Calculated properties

Q: What does PBEsol on HSE06 geometries give for a vacancy–O defect pair (V_Si–O_N) in sinoite (disilicon dinitride oxide) (charge -2, spin 1/2, about C1 symmetry, nucleus: N with 2 Si at 1.66 Å, with the most spin)?
A: The ¹⁴N isotropic hyperfine coupling constant is 27.2 MHz, the nitrogen-14 anisotropic hyperfine parameter (A∥ − a)/2 is 26.0 MHz, the CQ(¹⁴N) is 3.32 MHz and the atomic spin population (Voronoi partitioning) is 0.541 electrons.

Task: estimate the r²SCAN on HSE06 geometries result for a H–Fe defect pair (H_i–Fe_Ga) in wurtzite gallium(III) nitride (charge +1, spin 5/2, about C3v symmetry, nucleus: N with 1 Fe at 1.91 Å and 3 Ga at 1.95 to 1.99 Å, 1.91 Å from the atom with the most spin, mean of 3 alike) (remark: in a test radical the isotropic part was over 25% off the all-electron value).
Answer: ¹⁴N isotropic hyperfine coupling constant 5.37 MHz and nitrogen-14 anisotropic hyperfine parameter (A∥ − a)/2 0.82 MHz

Q: What does HSE06 give for substitutional Si on the N site in wurtzite aluminum nitride (charge 0, spin 1/2, about C1 symmetry, nucleus: N with 4 Al at 1.88 to 1.91 Å, 3.13 Å from the atom with the most spin, mean of 2 alike)?
A: The ¹⁴N isotropic hyperfine coupling constant is 13.6 MHz, the nitrogen-14 anisotropic hyperfine parameter (A∥ − a)/2 is 3.81 MHz, the CQ(¹⁴N) is 0.27 MHz, the ηQ is 0.36, the atomic spin population (Voronoi partitioning) is 0.073 electrons and the l = 0 projected spin population in the atom's PAW sphere is 0.005 electrons.

Q: What does HSE06 give for a vacancy–Mg defect pair (V_N–Mg_Si) in beta-silicon nitride (charge -2, spin 1/2, on the N site with 3 Si at a mean 1.73 Å, about Cs symmetry, nucleus: N with 3 Si at 1.72 to 1.78 Å, 4.5 Å from the atom with the most spin)?
A: The ¹⁴N isotropic hyperfine coupling constant is 37.1 MHz, the nitrogen-14 anisotropic hyperfine parameter (A∥ − a)/2 is 3.91 MHz, the CQ(¹⁴N) is -2.23 MHz, the ηQ is 0.13, the atomic spin population (Voronoi partitioning) is 0.084 electrons and the l = 0 projected spin population in the atom's PAW sphere is 0.012 electrons.

Task: estimate the DD-PBE0 on HSE06 geometries result for interstitial H next to interstitial H in h-BN (space group P63/mmc) (at the measured lattice, charge -1, spin 1/2, about C2h symmetry, nucleus: N with 3 B at 1.44 to 1.45 Å, 3.49 Å from the atom with the most spin, mean of 2 alike) (remark: this charge is never the stable one).
Answer: ¹⁴N isotropic hyperfine coupling constant 0.06 MHz, nitrogen-14 anisotropic hyperfine parameter (A∥ − a)/2 0.24 MHz, CQ(¹⁴N) -0.14 MHz and atomic spin population (Voronoi partitioning) 0.004 electrons